Computed values

Ba2MnO8P2 (C2/m), (001) plane strained biaxially by +1.6% by HISS (remark: doubtful) => direction-averaged hole mass m_h (harmonic mean) 1.706 m_0
Ge2LuMn2 (I4/mmm) by GGA-PBEsol => magnetic moment per atom 0.76 μ_B/atom